DFT results

formula	space group	system	theory	PAW-sphere p spin population of the atom [electrons]
corundum (aluminum(III) oxide)	-	nearest-neighbor F_O–N_O pair, charge +1, spin 1/2, about C1 symmetry, nucleus: O with 4 Al at 1.85 to 2.03 Å, 2.72 Å from the atom with the most spin	HSE	0.031
baddeleyite-type hafnium(IV) oxide	-	Ag_Hf, charge -2, spin 1/2, about C1 symmetry, nucleus: O with 4 Hf at 2.10 to 2.27 Å, 4.47 Å from the atom with the most spin	HSE	0.010
AlN (aluminium nitride)	-	Os_Al, charge +3, spin 1, about C3v symmetry, nucleus: N with 1 Os at 1.90 Å and 3 Al at 2.01 Å, 1.9 Å from the atom with the most spin	HSE	0.107
h-boron nitride	P6_3/mmc, hexagonal	nearest-neighbor Be_B–Si_B pair, at the measured lattice, charge +1, spin 1/2, about C1 symmetry, nucleus: N with 2 B at 1.45 to 1.46 Å and 1 Be at 1.58 Å, with the most spin	HSE	0.371